DFT results

At the optB88-vdW level, Ni at the Ag position (5-fold site) in Ag₃PdSr₂Sb₄ [P4̄m2, #115] (16.7% Ni-doped) shows a density of states within about 0.4 eV of the Fermi level of 0.384 states/eV per atom.